{"formula": "Hf4ZrTiS2Se10", "sg": "P1", "xc": "MS-B86bl", "remark": "doubtful: it includes the strain energy of another functional's geometry", "ΔH_mix relative to Hf₂TiSSe₅ (Cm) and Hf₂ZrSSe₅ (Cm) [meV/atom]": 2.097}